DFT results

We ran rev-vdW-DF2 on RuO4 adsorbed on NH-precovered Ru(0001) with 7.9 NH per nm² (simulation cell of 1.02 nm² in the surface plane) (remark: the layer rearranges into a higher form than its reference, and a lower one may exist; an adsorbed state may be short-lived) and found that its minimum Ru(ads)-Ru(surf) bond distance is 2.46 angstrom, its shortest O–Ru bond length between adsorbate and surface is 1.99 angstrom and its longest Ru-O bond length in the adsorbate is 2.04 angstrom.